Simulation summary

crystal, symmetry, case, theory, result
Co₈P₈Te₅Se₃, P1, -1% biaxial strain in the (001) plane, evGW0@r2SCAN, calculated lowest direct bandgap 1.302 eV
C₃₂H₃₀O₈S₂, P1̄, at 1.5 GPa, HISS, calculated electronic band gap 1.26 eV